1. bare (110) face of molybdenum, trimethylgallium adsorbed on a full inhibitor layer of butanethiol (bound by BuSH → C4H9S* + ½ H2; 5.9 per nm²), 1.54 nm² cell, gas at 10 Pa: transition-state theory on rev-vdW-DF2//r²SCAN+rVV10 (remark: not checked against measurements; with estimated vibrations) base-10 logarithm of the equilibrium fractional coverage of the intact adsorbate at 250 °C, without reactions -9.5
2. amorphous indium gallium oxide with an atomic In:Ga ratio of 1:1, O atom (bonded to 1 In and 2 Ga at 1.81 to 2.23 Å), defect-free, quenched sample 2: HSE06 on r²SCAN geometries (remark: such values missed their lab check; a learned potential made the glass) C_Q(¹⁷O) 5.12 MHz